We ran r²SCAN on the Hf(Zr)–C(O) pair in monoclinic ZrO2 (P21/c, No. 14) (charge +4, at a 3-fold site of O, C1 symmetry, local vibrational mode: the 2nd highest of 3, an asymmetric O-C-O stretch) (remark: its lab check passed, but had no case like this; the structure may be metastable in r2SCAN) and found that its harmonic vibrational wavenumber is 1189 cm⁻¹, its harmonic frequency with ¹³C substituted for ¹²C at the defect C atom is 1159 cm⁻¹ and its harmonic LVM frequency with one ¹⁶O located 1.32 Å from the defect C replaced by ¹⁸O is 1172 cm⁻¹.

We ran r²SCAN+rVV10 on a free-standing (110) slab of monoclinic (P21/c) Hf0.5Zr0.5O2 with 8 cation layers (Hf and Zr in alternate planes, with 1 NH3 taken up on each face per 38 Å² cell) (remark: not checked against measurements; sensitive to the arrangement of H) and found that its average bond length in cation layer 1 from the surface with the higher vacuum level is 2.090 Å, its average bond length in cation layer 2 from the surface with the higher vacuum level is 2.131 Å, its average bond length in cation layer 3 from the surface with the higher vacuum level is 2.126 Å, its average bond length in cation layer 4 from the surface with the higher vacuum level is 2.132 Å, its average bond length in cation layer 5 from the surface with the higher vacuum level is 2.132 Å and its average bond length in cation layer 6 from the surface with the higher vacuum level is 2.127 Å.

When a Zn atom (bonded to 4 O; 3.18 Å from the defect) at an O vacancy (charge 0; the missing O was bonded to 2 Ga and 1 Zn; nearest metals Zn at 1.5 Å, Ga at 1.9 Å, Ga at 2.4 Å, Zn at 3.2 Å and Zn at 3.4 Å) in amorphous GaZnO_x (Ga/Zn = 1/2) is calculated with LAK on r²SCAN geometries (remark: such values missed their lab check; a learned potential made the glass), the C_Q(⁶⁷Zn) is 35.1 MHz.

We ran r²SCAN+rVV10 on the band of the bend of SiH bonded to three Si (4 modes per cell) at the reacting site after the step SiH3CH3(g) → SiH2CH3* + H* (at two bonded surface atoms (bare Si and bare Si)) on Si(110) surface with all other sites capped by H (1.3 nm² cell) (remark: not checked against measurements; the product may have lower forms) and found that its IR intensity per cell with the field normal to the surface is 2.4 km/mol.

We ran r²SCAN+rVV10 on a cluster of 2 Mg atoms on the bare GaAs(110) surface (lowest flat-lying form) and found that its minimum intra-cluster Mg-Mg bond length is 3.04 Å, its nearest-neighbour distance to surface Ga is 2.58 Å, its net Bader charge of the cluster is 2.55 e, its sum of the Hirshfeld spin moments of the cluster atoms is 0.0 μB and its E_adh (vs. isolated cluster at its as-adsorbed geometry, positive if bound) is 2.88 eV.

We ran r²SCAN on an O vacancy holding one H in amorphous In-Sn oxide (In:Sn = 5:1) (7 sampled sites that can trap electrons, Fermi level at the conduction band minimum) (remark: a learned potential made the glass; not checked against measurements) and found that its proportion of sites with a stable charge of +1 is 100 %.

We ran transition-state theory on RPBE//r²SCAN+rVV10 on the reaction O-H* + O-Mg(C5H5)* → (O)2Mg* + CpH (later ligand exchange; following O-H* + MgCp2 → O-Mg(C5H5)* + CpH; the grafted Mg is bonded to two O and one OH of the surface) on hydroxylated m-HfO2(001) with 7.6 bridging OH per nm² (1.06 nm² cell) (remark: r2SCAN+rVV10 missed its lab check on barriers; the products lie above the transition state) and found that its log10 of the first-order rate constant for barrier crossing in 1/s at 100 °C is -2.0, its log10 of the first-order rate constant for barrier crossing in 1/s at 200 °C is 1.0, its log10 of the first-order rate constant for barrier crossing in 1/s at 300 °C is 3.0 and its log10 of the first-order rate constant for barrier crossing in 1/s at 400 °C is 4.4.

We ran r²SCAN on B on Ga's site next to Sn on Ga's site in wurtzite GaN (P63mc) (charge +1, C1 symmetry, local vibrational mode: the highest of 7) (remark: may lie within the host's longitudinal optical band) and found that its harmonic vibrational wavenumber is 777 cm⁻¹ and its ω_harm (defect B: ¹¹B → ¹⁰B) is 796 cm⁻¹.